DFT results

## Rb3Mo7S14F3 [C2/m]
r2SCAN+rVV10 results
calculated band gap: 1.3 eV

## WReNi2 [Pmmn]
DFT-r2SCAN results
formation energy from the elements: 0.0 eV atom⁻¹

## zinc phosphorus triselenide (Zn2P2Se6) [R-3]
DFT-r2SCAN results
r2SCAN electronic dielectric constant: 7.72

## orthorhombic zirconium molybdate
DFT-r2SCAN results
magnetization M: 0.0 μB/atom

## Gd2MgPd2 [P4/mbm]
DFT-r2SCAN results
remark: the magnetic order is undecided
magnetization M: 3.0 μB/atom

## FeZrCl6 [P312]
r2SCAN+U results
remark: the magnetic order is undecided
magnetization M: 0.5 μB/atom

## NaLaTi2O6 [R32]
DFT-HSE06 results
calculated band gap: 3.6 eV

## V2CrB2 [P4/mbm]
DFT-r2SCAN results
B_0: 263 GPa

## iodine trichloride (ICl3) [P-1]
r2SCAN+rVV10 results
density ρ: 3.28 g/cm^3
formation energy with respect to competing phases: -80 meV atom⁻¹
cohesive energy per atom: 1.70 eV atom⁻¹
observed: density = 3117 kg/m³, or 3.117 g/cm³ (288 K)

## PtIBr [Cm]
DFT-HSE06 results
calculated minimum direct band gap: 2.03 eV

## Bi2CuS3Cl [Cm]
vdW-DF3-opt2 results
magnetization M: 0.0 μB/atom

## LiMn3CuP3 [Pmn21]
DFT-r2SCAN results
maximum atomic magnetic moment μ_max: 3.61 Bohr magnetons
magnetic polarization J: 0.00 T
magnitude of the spin polarisation of the Fermi-level density of states: 0.0 %
FM stabilisation energy against the most favourable competing order: -367 meV per magnetic atom

## MnAsTe [P21/c]
DFT-r2SCAN results
G-modulus: 25 GPa
elastic modulus: 66 GPa

## MgBe3O4 [P63mc]
DFT-r2SCAN results
calculated band gap: 6.7 eV

## Bi2AuS2Cl3 [C2/m]
DFT-HSE06 results
calculated minimum direct band gap: 1.95 eV

## SrBrCl [P3m1]
r2SCAN+rVV10 results
magnetization M: 0.0 μB/atom

## kesterite copper zinc germanium selenide
DFT-HSE06 results
magnetization M: 0.0 μB/atom

## RbMn4AsSe3 [Cm]
r2SCAN+rVV10 results
density ρ: 4.51 g/cm^3
formation energy with respect to competing phases: 88 meV atom⁻¹
cohesive energy per atom: 3.70 eV atom⁻¹

## Ag2Ni2TiO5 [Pm]
r2SCAN+U results
mean atomic volume: 12 A^3/atom

## antimony triazide (Sb(N3)3) [R-3]
r2SCAN+D4 results
lattice energy U_L: 137.7 kJ mol⁻¹

## ZrNiGe [R3m]
DFT-PBE results
formation energy from the elements: -0.8 eV atom⁻¹

## K10Pd2S7 [P-1]
r2SCAN+rVV10 results
mean atomic volume: 28 A^3/atom

## CsSiCl3 [Pm-3m]
DFT-HSE06 results
calculated minimum direct band gap: 0.08 eV

## LaGa2H [P3m1]
DFT-r2SCAN results
mean atomic volume: 18 A^3/atom